The reaction MoCl5 → MoCl4* + Cl* at a full inhibitor layer of methanesulfonic acid (bound by MeSO3H → CH3SO3* + ½ H2; 5.6 per nm²), less one molecule per cell, on TiN(100) (clean surface) (1.78 nm² supercell) was studied in r2SCAN+rVV10 (remark: not checked against measurements; from a constrained structure, not a true saddle), where its transition-state energy (relative to the separated reactants) equals -1.21 eV and its shift of the transition-state energy by the inhibitor (inhibited less uninhibited surface, each at its best site) equals 4.42 eV.
Within r2SCAN+rVV10, the reaction MoO2Br2 → MoO2Br* + Br* at a full inhibitor layer of aniline (bound by aniline → C6H6N* + ½ H2; 2.7 per nm²), less one molecule per cell, on clean tungsten (110) surface (1.48 nm² supercell) (remark: not checked against measurements) is found to have a transition-state energy (relative to the separated reactants) of -5.58 eV, an activation barrier (from the adsorbed state) of 0.29 eV, a shift of the transition-state energy by the inhibitor (inhibited less uninhibited surface, each at its best site) of -0.02 eV and a reaction energy (from the separated reactants to the adsorbed products) of -5.72 eV.
The reaction O-[C3H9Si]* + Y(MeCp)3 → O-Y(MeCp)2* + [C3H9Si]MeCp (Y(MeCp)3 = tris(methylcyclopentadienyl)yttrium) at a full inhibitor layer of (dimethylamino)trimethylsilane (bound by SiMe3(NMe2) + H* → SiC3H9* + C2H7N; 2.8 per nm²), less one molecule per cell, on amorphous SiO2 with 4.1 OH per nm² (1.45 nm² cell, gas at 10 Pa) was studied in transition-state theory on HSE06-D3(BJ)//r2SCAN+rVV10 (remark: not checked against measurements; a higher saddle may lie on the way; from a constrained structure, not a true saddle; one patch of a glass that a learned potential made; the slab has a lower form; with estimated vibrations), where its log10 of the net rate per site in s⁻¹, ignoring competing reactions (150 °C) equals -34.7, its log10 of the net rate per site in s⁻¹, ignoring competing reactions (250 °C) equals -28.7 and its log10 of the net rate per site in s⁻¹, ignoring competing reactions (350 °C) equals -24.6.
The reaction CHO2* + H2O → HCOOH + OH* at a full inhibitor layer of HCOOH (bound by HCOOH + OH* → CHO2* + H2O; 6.7 per nm²) on amorphous HfO2 with 6.7 OH per nm² (1.19 nm² cell) was studied in ωB97M-V//r2SCAN+rVV10 (remark: r2SCAN+rVV10 missed its lab check on layers' densities and losses; a higher saddle may lie on the way; an unconfirmed saddle; one patch of a glass that a learned potential made), where its activation barrier (from the adsorbed state) equals 1.23 eV and its transition-state energy (relative to the separated reactants) equals 0.50 eV.
Within optB88-vdW//r2SCAN+rVV10, bis(ethylcyclopentadienyl)ruthenium adsorbed on clean ruthenium (10-10) surface (0.92 nm² supercell) (remark: not checked against measurements; crowded by its periodic images; its electronic state is in doubt; r2SCAN+rVV10's magnetism here may be an artefact; the adsorbed molecule has a nearly broken bond) is found to have a molecular adsorption energy (negative if bound) of -3.43 eV.
Within transition-state theory on rev-vdW-DF2//r2SCAN+rVV10, the reaction HfCl4 → HfCl3* + Cl* at a full inhibitor layer of butyltrihydroxysilane (bound by Si(nBu)(OH)3 → SiC4H11O3* + ½ H2; 5.4 per nm²) on clean copper (111) surface (1.48 nm² periodic slab, gas held at 10 Pa) (remark: not checked against measurements; from a constrained structure, not a true saddle; includes a rearrangement of the surface; the reference layer relaxed to a lower form; the top may be a constrained point on the way into the layer; with estimated vibrations) is found to have a Arrhenius activation energy of the reaction from the adsorbed state (250 °C) of 1.81 eV, a log10 of the rate constant of the reaction from the adsorbed state in s⁻¹ (250 °C) of -4.3 and a log10 of the forward rate per site in s⁻¹, ignoring the reverse reaction (250 °C) of -15.6.
Within transition-state theory on r2SCAN+rVV10, the reaction MoOCl4 → MoCl4* + O* on bare NiAl(110) (0.92 nm² cell, gas at 10 Pa) (remark: this method missed its lab check on sticking probabilities; a higher saddle may lie on the way; the product can fall back, so it assumes a further step that takes 1 s) is found to have a log10 of the net rate per site in s⁻¹, ignoring competing reactions (150 °C) of 4.0, a log10 of the net rate per site in s⁻¹, ignoring competing reactions (250 °C) of 3.4, a log10 of the net rate per site in s⁻¹, ignoring competing reactions (350 °C) of 2.8 and a log10 of the net rate per site in s⁻¹, ignoring competing reactions (450 °C) of 2.3.
MoCl5 adsorbed on a full inhibitor layer of (dimethylamino)trimethylsilane (bound by SiMe3(NMe2) + H* → SiC3H9* + C2H7N; 3.3 per nm²), less one molecule per cell, on Si0.5Ge0.5(100), with OH on each dimer's Si and H on its Ge, on alternate sides of the row (1.22 nm² cell) was studied in HSE06-D3(BJ)//r2SCAN+rVV10 (remark: not checked against measurements; an electron may have moved between the precursor and the surface; its electronic state is in doubt; one random arrangement of the alloy), where its molecular adsorption energy (negative if bound) equals -1.13 eV.
Within rev-vdW-DF2//r2SCAN+rVV10, the reaction [C3H4F3S]* + MoO2Cl2 → Cl* + [C3H4F3S]MoO2Cl at a full inhibitor layer of CF3C2H4SH (bound by CF3C2H4SH → C3H4SF3* + ½ H2; 5.9 per nm²) on bare Mo(110) (1.54 nm² cell) (remark: not checked against measurements) is found to have a reaction energy (from the separated reactants to the separated products) of 0.80 eV.
Within r2SCAN+rVV10, the reaction O-H* + HfCl4 → O-HfCl3* + HCl at a full inhibitor layer of trimethoxy(propyl)silane (bound by Si(nPr)(OMe)3 + H* → SiC5H13O2* + CH4O; 2.0 per nm²) on native oxide of tungsten, modeled as amorphous WO3 with 4.1 OH per nm² (1.46 nm² supercell) (remark: an unconfirmed saddle; one patch of a glass that a learned potential made) is found to have a Bader charge of the reacting H atom at the transition state of 0.59 e, a Bader charge of the reacting Hf atom at the transition state of 2.52 e and a Bader charge of the reacting Cl atom at the transition state of -0.67 e.
The reaction C8H18O3P* + H* → C8H18 + HO3P* at a full inhibitor layer of octylphosphonic acid (bound by OctPO3H2 + NH2* → PC8H18O3* + NH3; 4.3 per nm²) on amorphous Si3N4 with 4.3 NH2 and 4.3 NH per nm² (1.16 nm² cell) was studied in transition-state theory on r2SCAN+rVV10 (remark: this method missed its lab check on layers' densities and losses; its edge-sharing tetrahedra may be unusually reactive; one patch of a glass that a learned potential made; other bonds change too; the slab has a lower form), where its log10 of the reverse rate constant in s⁻¹ (250 °C) equals 10.6.
The reaction hexyne → C6H10* (in which its C bonds to the surface's O; hexyne = 3-hexyne) on disordered RuO2 layer on Ru(0001), with 3.8 OH per nm² (a model of ruthenium's native oxide) (1.57 nm² cell) was studied in r2SCAN+rVV10 (remark: one patch of a glass that a learned potential made), where its C-O distance at the transition state (a bond that the reaction forms, shorter of two) equals 2.05 Å, its C-O distance at the transition state (a bond that the reaction forms, longer of two) equals 2.30 Å and its lower bound on the transition state's imaginary frequency equals 231 cm-1.